Simulation summary

When ScZn11 in I41/amd is calculated with DFT-r2SCAN, the mean Bader charge (Sc) is 1.54 e and the mean Bader charge (Zn) is -0.14 e.
When Hf3Ni4Bi4 in I-42m, tetragonal is calculated with DFT-r2SCAN, the mean Bader charge (Hf) is 1.56 e, the mean Bader charge (Ni) is -0.79 e and the mean Bader charge (Bi) is -0.39 e.
We ran r²SCAN+rVV10 on C22H24Cl4Cu2N6S2 in P-1, triclinic and found that its mean Bader charge (N) is -1.32 e, its mean Bader charge (H) is 0.11 e, its mean Bader charge (Cu) is 1.02 e, its mean Bader charge (C) is 0.26 e, its mean Bader charge (S) is 0.05 e and its mean Bader charge (Cl) is -0.65 e.
When Fr3MoF8 in I-42m, tetragonal is calculated with r²SCAN+U, the mean Bader charge (Fr) is 0.95 e, the mean Bader charge (Mo) is 2.96 e and the mean Bader charge (F) is -0.73 e.
We ran DFT-r2SCAN on Mn2ScZrS6 in R3, rhombohedral and found that its mean Bader charge (Mn) is 1.33 e, its mean Bader charge (Sc) is 1.89 e, its mean Bader charge (Zr) is 2.23 e and its mean Bader charge (S) is -1.13 e.
We ran DFT-r2SCAN on Sr2BiGaO6 in P21/c and found that its mean Bader charge (Sr) is 1.63 e, its mean Bader charge (Bi) is 2.57 e, its mean Bader charge (Ga) is 2.02 e and its mean Bader charge (O) is -1.31 e.
We ran r²SCAN+rVV10 on BaLaAuSe3 in P2_1/m, monoclinic and found that its mean Bader charge (Ba) is 1.46 e, its mean Bader charge (La) is 1.83 e, its mean Bader charge (Au) is -0.14 e and its mean Bader charge (Se) is -1.05 e.
When LaCu2PuO2S2 in P4mm, tetragonal is calculated with DFT-r2SCAN, the mean Bader charge (La) is 2.03 e, the mean Bader charge (Cu) is 0.43 e, the mean Bader charge (Pu) is 2.01 e, the mean Bader charge (O) is -1.32 e and the mean Bader charge (S) is -1.13 e.